crystal & symmetry & case & theory & result & experiment \\
\hline
Cu3Ni2Y & P6/mmm & - & r²SCAN & mean E_vac for a set of vacancies 1.58 eV & - \\
NaBa4O4 & I4/m & - & r²SCAN & theoretical density 4.95 g/cm3; formation energy ΔEcp relative to the most competing phases 116 meV/atom; cohesive energy (E_coh) 4.62 eV per atom & - \\
Pt2Ca3 & R-3 & - & r²SCAN & ΔHf -0.91 eV per atom & - \\
Zr4CN3 & P63/mmc & - & r²SCAN & ΔHf -1.71 eV per atom & - \\
AuFe2 & P4/nmm & - & r²SCAN & net spin moment 1.93 μ_B/atom & - \\
PdWO4 & P-1 & (11-1) surface, on: cation & r²SCAN+U & cation-site H2O adsorption energy -0.99 eV; cation-site NH3 adsorption energy -1.31 eV; adsorption energy difference (H2O minus NH3) at a metal or metalloid cation site 0.33 eV & - \\
AlFe2Ta4 & P6/mmm & - & r²SCAN & ΔHf -0.15 eV per atom & - \\
ZnY2Se4 & Pnma & - & r²SCAN+rVV10 & net spin moment 0.00 μ_B/atom & - \\
V7Ti16BeO40 & P1 & - & r²SCAN+U & largest local moment 2.02 Bohr magnetons; volume magnetization μ0M 0.05 T; E(lowest non-FM order) − E(FM) -2 meV per magnetic atom & - \\
Cu3Pt4 & P63/mmc & - & r²SCAN & volume per atom 13.9 Å^3/atom & - \\
(010) ScGeSe3 surface & Cmc21 & - & r²SCAN+D4 & γ_surf 0.12 J/m² & - \\
BiNa3Se4 & I-43m & - & r²SCAN+rVV10 & ΔHf -0.77 eV per atom & - \\
Al3Pd2Li & P-3m1 & - & r²SCAN & theoretical density 5.93 g/cm3; formation energy ΔEcp relative to the most competing phases 11 meV/atom; cohesive energy (E_coh) 4.16 eV per atom; DOS at the Fermi level 0.22 per eV per atom & - \\
(22-41) CuNi7Ge2Si2 surface & P-62m & - & r²SCAN & Ead of H using r²SCAN -0.79 eV & - \\
CsNa2Ba2H5I2 & I4/mmm & - & r²SCAN & theoretical density 4.00 g/cm3; formation energy ΔEcp relative to the most competing phases 55 meV/atom; cohesive energy (E_coh) 2.62 eV per atom & - \\
(111) L12 Mn3Sb surface & - & - & r²SCAN & non-dissociative H2O adsorption energy with the r2SCAN functional -0.37 eV & - \\
Fe3CoAl4 & P4/mmm & - & r²SCAN & elastic shear modulus 99 GPa; Young's modulus 243 GPa & - \\
VTa3Sb12O32 & P1 & - & r²SCAN & volume per atom 13.2 Å^3/atom & - \\
(100) GeSiB5 surface & C2 & - & GGA-PBEsol & VBM depth below vacuum 4.69 eV & - \\
Mg5Si3As6Te2 & I-43m & - & HSE & net spin moment 0.00 μ_B/atom & - \\
Pt2La2O5 & P42/m & - & r²SCAN & volume per atom 14.2 Å^3/atom & - \\
(201) thallium(I) oxalate surface & Pbam & - & r²SCAN+rVV10 & γ_surf 0.27 J/m² & - \\
CoTe3 & Im-3 & - & r²SCAN+rVV10 & net spin moment 0.38 μ_B/atom & - \\
hafnium carbide & P63/mmc & - & r²SCAN & ΔHf -1.00 eV per atom & HfC (Fm-3m): formation enthalpy = -54.2 kcal/mol (298 K) \\